At the r2SCAN+U level, SrCo(SeO₄)₂ in R3̄ shows a single-crystal elastic constant C15 of -2.0 GPa. At the r2SCAN level, MgZn₂IrO₆ in R3 shows a single-crystal elastic constant C11 of 285 GPa, a single-crystal elastic constant C12 of 141 GPa, a single-crystal elastic constant C13 of 112 GPa, a single-crystal elastic constant C33 of 234 GPa, a single-crystal elastic constant C44 of 69.2 GPa and a single-crystal elastic constant C14 of 3.6 GPa. At the r2SCAN level, Y₆Al₃O in Cmc2₁ shows a single-crystal elastic constant C44 of 25.4 GPa, a single-crystal elastic constant C55 of 22.9 GPa and a single-crystal elastic constant C66 of 34.7 GPa. According to r2SCAN, SrMg3Pd2 in P6/mmm has a single-crystal elastic constant C11 of 83.1 GPa, a single-crystal elastic constant C12 of 39.9 GPa, a single-crystal elastic constant C13 of 45.2 GPa, a single-crystal elastic constant C33 of 94.2 GPa and a single-crystal elastic constant C44 of 28.6 GPa. At the r2SCAN+rVV10 level, C₈H₁₃CdCl₂N₅O₄ in P1̄ shows a single-crystal elastic constant C24 of -1.5 GPa, a single-crystal elastic constant C25 of -0.1 GPa, a single-crystal elastic constant C26 of -6.3 GPa, a single-crystal elastic constant C34 of -1.9 GPa, a single-crystal elastic constant C35 of -3.8 GPa and a single-crystal elastic constant C36 of 0.3 GPa. At the r2SCAN level, Y₂W₂O₉ in P2₁/c shows a single-crystal elastic constant C46 of 1.3 GPa. At the r2SCAN+rVV10 level, Sr6Pd2Cu in C2/m shows a single-crystal elastic constant C11 of 28.7 GPa, a single-crystal elastic constant C12 of 15.2 GPa, a single-crystal elastic constant C13 of 10.6 GPa, a single-crystal elastic constant C22 of 32.1 GPa, a single-crystal elastic constant C23 of 12.7 GPa and a single-crystal elastic constant C33 of 31.5 GPa. At the r2SCAN level, Ca₂PdZn in P2₁/m shows a single-crystal elastic constant C46 of -0.1 GPa. At the r2SCAN level, Ti₂CrSi₆ in C222 shows a single-crystal elastic constant C44 of 117 GPa, a single-crystal elastic constant C55 of 123 GPa and a single-crystal elastic constant C66 of 154 GPa. At the r2SCAN level, Tb₂CoGe₂ in C2/m shows a single-crystal elastic constant C46 of 7.8 GPa. According to r2SCAN, pyrochlore calcium pyroantimonate has a single-crystal elastic constant C11 of 289 GPa, a single-crystal elastic constant C12 of 101 GPa and a single-crystal elastic constant C44 of 113 GPa. According to r2SCAN+U, ZnNiF₄ in P1̄ has a single-crystal elastic constant C45 of -8.6 GPa, a single-crystal elastic constant C46 of -3.3 GPa and a single-crystal elastic constant C56 of -0.2 GPa.